Calculated properties

1. ZrRhAs (zirconium rhodium arsenide) (space group P6̄2m), (101̄0) facet, 17.2 Å thick: hybrid DFT (HSE06) computed Eg 0.00 eV
2. dizirconium silicide (space group I4/mcm), point defect Nb_Si, 1-in-8 replacement: r2SCAN+SOC N(E) within ~0.4 eV of EF 0.683 states/eV per atom
3. BiSbOS₂ (space group P4/nmm), point defect P_S (1-fold site), P doping level: 25%: PBEsol+SOC (remark: doubtful: the moment doesn't fit the electron count, so bands are partly filled on this k-mesh) total spin magnetic moment of the cell 0.649 μ_B, maximum site-projected spin moment 0.177 μ_B, largest magnitude of the atomic orbital moment μL 0.018 μ_B
4. SnPbSi₈Ge₈C₂ (space group P1): PET-OMat-S (machine-learned potential) volume per atom 20.6 Å3/atom
5. BaSrIr₂O₆ (barium strontium iridium oxide) (space group P3m1): BEEF-vdW N(E) within ~0.4 eV of EF 0.488 states/eV per atom
6. In₅GaSb₆ (indium gallium antimonide) (space group C2), (100) facet, 6.8 Å thick: hybrid DFT (HSE06) (remark: doubtful: it includes the strain energy of another functional's geometry) surface energy 0.46 J/m²
7. NaPt3O4 (space group Pm-3n), Mn substituting for Pt, 1 in 12: DFT (LDA) N(E) within ~0.4 eV of EF 0.235 states/eV per atom, spin polarisation in the vicinity of the Fermi level 11.73 %, total spin magnetic moment of the cell 3.544 μ_B, maximum site-projected spin moment 3.150 μ_B
8. NbIrNiZn (space group I-4m2), Pt substituting for Ni, 1 in 8: DFT (r2SCAN) substitution energy E_sub -0.66 eV
9. L12 MnPt₃, point defect Sn_Pt, 1-in-24 replacement: DFT (r2SCAN) a-axis length 3.922 Å, ⟨d⟩ from the doped site to its 12 NNs 2.800 Å, relative change in mean atomic volume 1.135 %
10. In2GaAl3Sb6 (space group P1), Ge substituting for Al (site 1 of 2), 1 in 9: r2SCAN+rVV10 (remark: doubtful) substitution energy E_sub 1.42 eV
11. In₃Al₂P₃As₂ (space group Imm2), neutral point defect In_As (next to 4 In), vs. pure elements, 30 atoms/cell: PET-OMAD-S (machine-learned potential) defect formation enthalpy ΔHf 2.11 eV
12. TiNbRu3Al (space group Amm2): rMS-RPBEl (remark: doubtful: it includes the strain energy of another functional's geometry) formation enthalpy -0.70 eV/atom
13. NbPd₁₄Al intermetallic (space group P4/mmm), neutral point defect Nb_Pd (site 5 of 5), vs. pure elements, 32 atoms/cell: MACE-MPA-0 (machine-learned potential) defect formation enthalpy ΔHf -1.31 eV
14. barium hafnium sulfide (space group Cmcm): PET-OMAD-S (machine-learned potential) volume per atom 25.5 Å3/atom
15. CaNb₂IrPt intermetallic (space group Fmm2): DFT-PBEsol calculated density 9.911 g cm⁻³, mean nearest-neighbor separation 2.725 Å, Ir–neighbour distance averaged over the 5 closest atoms 2.562 Å, Pt–neighbour distance averaged over the 5 closest atoms 2.595 Å
16. ZrTiCu intermetallic (space group P4/nmm): r2SCAN+rVV10+SOC N(E) within ~0.4 eV of EF 0.710 states/eV per atom
17. TiCoNi₆ intermetallic (space group P4/mmm), point defect Mn_Ni (site 2 of 2), 1-in-24 replacement: DFT-PBEsol substitution energy E_sub 0.19 eV
18. In₃GaTe₁₀ (indium gallium telluride) (space group Cm): r2SCAN+D3(BJ) hole effective mass (harmonic mean over directions) 0.424 mₑ, enthalpy of mixing ΔH_mix from the Cmc21 end members Ga₂Te₅ and In₂Te₅ 2.851 meV atom⁻¹
19. WPt4Cu3 (space group C2/m), neutral Cu-on-Pt antisite, 32-atom cell: DFT (r2SCAN) mean outward displacement of first-shell atoms from the defect site -0.032 Å, maximum displacement of a host atom from its unrelaxed position 0.057 Å
20. Y₅Bi₄S (yttrium bismuth sulfide) (space group I4/m), (001) facet, 6.1 Å thick: hybrid DFT (HSE06) (remark: doubtful: it includes the strain energy of another functional's geometry) surface energy 0.46 J/m²
21. BaSrZn₆In intermetallic (space group P3m1): hybrid DFT (HSE06) volume per atom 22.9 Å3/atom
22. Pd₂Zn₅ intermetallic (space group P4/mbm), (100) facet, 4.4 Å thick: hybrid DFT (HSE06) (remark: doubtful) work function φ 4.00 eV
23. MnZnTi₂O₆ (manganese zinc titanium oxide) (space group R3), neutral point defect V_Zn, vs. pure elements, 40 atoms/cell: N12 (remark: doubtful: it includes the strain energy of another functional's geometry) defect formation enthalpy ΔHf 1.71 eV
24. Al₅As₃Sb₂ (space group Imm2): SCAN electron effective mass 0.33 mₑ